First-principles data

We ran hybrid DFT (HSE06) on Pd substituting for Cu in Sc4IrCu2Al (space group R-3m) (1 in 8) and found that its mean density of states in a window of roughly ±0.4 eV centred on E_F is 0.469 states/eV per atom. We ran hybrid DFT (HSE06) on a neutral vacancy on the W sublattice in WPt3 (space group Pmmn) (32-atom cell) and found that its mean density of states in a window of roughly ±0.4 eV centred on E_F is 0.458 states/eV per atom. We ran hybrid DFT (HSE06) on Ga4N2AsSb (space group P-4m2) (remark: doubtful) and found that its mean density of states in a window of roughly ±0.4 eV centred on E_F is 0.157 states/eV per atom. We ran hybrid DFT (HSE06) on a neutral vacancy on the Pt sublattice in Ta4FePt (space group P4/mcc) (24-atom cell) and found that its mean density of states in a window of roughly ±0.4 eV centred on E_F is 0.722 states/eV per atom. We ran vdW-DF on Sr-site Sc (4-fold site) in ordered Sr4.5Ca0.5Si3 (space group C2/m) (1 in 18) and found that its mean density of states in a window of roughly ±0.4 eV centred on E_F is 0.379 states/eV per atom. When Sc2HfZn6 (space group P6/mmm) is calculated with AM05, the mean density of states in a window of roughly ±0.4 eV centred on E_F is 0.687 states/eV per atom. When Sr9LaPd4In2 (space group P1) (middle pair) is calculated with r2SCAN+SOC, the mean density of states in a window of roughly ±0.4 eV centred on E_F is 0.593 states/eV per atom. We ran DFT (r2SCAN) on Pb-site Nb in PbO2 (space group Pnma) (25% Nb) and found that its mean density of states in a window of roughly ±0.4 eV centred on E_F is 0.142 states/eV per atom. We ran GAM on Ca-site Hf (7-fold site) in CaGe2 (space group P-3m1) (1 in 12) and found that its mean density of states in a window of roughly ±0.4 eV centred on E_F is 0.305 states/eV per atom. When In substituting for Si (site 2 of 2) in W2TiSi2C5 (space group R3m) (1 in 8) is calculated with vdW-DF3-opt1, the mean density of states in a window of roughly ±0.4 eV centred on E_F is 0.387 states/eV per atom. When LaSc2NO2 (space group P-3m1) is calculated with TASK, the mean density of states in a window of roughly ±0.4 eV centred on E_F is 0.221 states/eV per atom. We ran DFT-PBEsol on Pb at a substitutional site in Al (space group I4/mmm) (1 in 36) and found that its mean density of states in a window of roughly ±0.4 eV centred on E_F is 0.400 states/eV per atom.